Computed values

NbZrC2 [R-3m] / r2SCAN / mass per unit volume 7.15 g cm⁻³ / energy above the lowest-energy combination of other phases -3 meV per atom / cohesion energy 7.67 eV atom⁻¹ / D(EF) 0.31 per eV per atom
In3Mg [Pm-3m] / r2SCAN / mass per unit volume 6.31 g cm⁻³ / energy above the lowest-energy combination of other phases 16 meV per atom / cohesion energy 2.30 eV atom⁻¹ / D(EF) 0.32 per eV per atom
TlSe-type In0.5Ga0.5Se / r2SCAN / mass per unit volume 5.45 g cm⁻³ / energy above the lowest-energy combination of other phases 100 meV per atom / cohesion energy 3.16 eV atom⁻¹ / D(EF) 0.02 per eV per atom
GaNi12Ti3 [P-6m2] / r2SCAN / mass per unit volume 8.43 g cm⁻³ / energy above the lowest-energy combination of other phases 10 meV per atom / cohesion energy 4.96 eV atom⁻¹ / D(EF) 0.52 per eV per atom
Tm3Pt5 [Cmcm] / r2SCAN / mass per unit volume 16.34 g cm⁻³ / energy above the lowest-energy combination of other phases -9 meV per atom / D(EF) 0.32 per eV per atom
InY6Si2 [Immm] / r2SCAN / mass per unit volume 4.88 g cm⁻³ / energy above the lowest-energy combination of other phases 9 meV per atom / cohesion energy 4.67 eV atom⁻¹ / D(EF) 0.61 per eV per atom
TiMn8Y7Te8O48 [P-1] / r2SCAN+U / mass per unit volume 5.44 g cm⁻³ / energy above the lowest-energy combination of other phases 26 meV per atom
Ru3Nb [P6_3/mmc] / r2SCAN / mass per unit volume 11.32 g cm⁻³ / cohesion energy 6.47 eV atom⁻¹ / D(EF) 1.391 per eV per atom
Co4Pt [I4/m] / r2SCAN / mass per unit volume 12.06 g cm⁻³ / energy above the lowest-energy combination of other phases 57 meV per atom / cohesion energy 4.92 eV atom⁻¹ / D(EF) 0.89 per eV per atom
SnBrCl [Pnma] / r2SCAN / mass per unit volume 4.27 g cm⁻³ / energy above the lowest-energy combination of other phases -11 meV per atom / cohesion energy 2.96 eV atom⁻¹
DyAgSb2 [P4/nmm] / r2SCAN+rVV10 / mass per unit volume 8.91 g cm⁻³ / energy above the lowest-energy combination of other phases -27 meV per atom / D(EF) 0.27 per eV per atom
Pt12LaB6 [Cmc2_1] / r2SCAN / mass per unit volume 15.82 g cm⁻³ / energy above the lowest-energy combination of other phases 81 meV per atom / cohesion energy 6.16 eV atom⁻¹ / D(EF) 0.29 per eV per atom
Nb2ScSi2 [P4/mbm] / r2SCAN / mass per unit volume 5.80 g cm⁻³ / energy above the lowest-energy combination of other phases 34 meV per atom / cohesion energy 6.01 eV atom⁻¹ / D(EF) 0.42 per eV per atom
CN [R-3m] / r2SCAN+rVV10 / mass per unit volume 1.99 g cm⁻³ / energy above the lowest-energy combination of other phases 299 meV per atom / cohesion energy 5.98 eV atom⁻¹
GaMnNi2 [I4/mmm] / r2SCAN / mass per unit volume 8.38 g cm⁻³ / energy above the lowest-energy combination of other phases -38 meV per atom / cohesion energy 4.22 eV atom⁻¹ / D(EF) 0.35 per eV per atom [measured: GaMnNi2 (L2_1, Fm-3m): density = 8.22 g/cm³ (single crystal, X-ray density from cell with a = 5.805 A, X-ray diffraction)]
TlSbP2O8 [P-3] / r2SCAN+rVV10 / mass per unit volume 5.06 g cm⁻³ / energy above the lowest-energy combination of other phases -21 meV per atom / cohesion energy 4.94 eV atom⁻¹
PtNb2Zr2 [I4/mmm] / r2SCAN+rVV10 / mass per unit volume 9.93 g cm⁻³ / energy above the lowest-energy combination of other phases 11 meV per atom / cohesion energy 6.80 eV atom⁻¹ / D(EF) 0.88 per eV per atom
r-BS [R-3m] / rev-vdW-DF2 / mass per unit volume 2.60 g cm⁻³ / energy above the lowest-energy combination of other phases -59 meV per atom
Pd7W [I4/mmm] / PBEsol / mass per unit volume 13.22 g cm⁻³ / energy above the lowest-energy combination of other phases 44 meV per atom / D(EF) 0.77 per eV per atom
CeSi [Pnma] / r2SCAN / mass per unit volume 5.71 g cm⁻³ / energy above the lowest-energy combination of other phases 11 meV per atom / cohesion energy 5.06 eV atom⁻¹ / D(EF) 1.15 per eV per atom [measured: density = 5.67 g/cm³ (X-ray density)]
Ga2Zn3CdAg2S8 [P1] / r2SCAN+rVV10 / mass per unit volume 4.56 g cm⁻³ / energy above the lowest-energy combination of other phases 8 meV per atom / cohesion energy 3.48 eV atom⁻¹
Ge7TaTe16 [I-4] / r2SCAN+rVV10 / mass per unit volume 5.59 g cm⁻³ / energy above the lowest-energy combination of other phases 89 meV per atom / cohesion energy 3.21 eV atom⁻¹
SrGe7N10 [Pc] / r2SCAN+rVV10 / mass per unit volume 4.92 g cm⁻³ / energy above the lowest-energy combination of other phases 42 meV per atom / cohesion energy 4.67 eV atom⁻¹
CoFe6Si [R3m] / r2SCAN / mass per unit volume 7.72 g cm⁻³ / energy above the lowest-energy combination of other phases 14 meV per atom / cohesion energy 4.84 eV atom⁻¹ / D(EF) 0.56 per eV per atom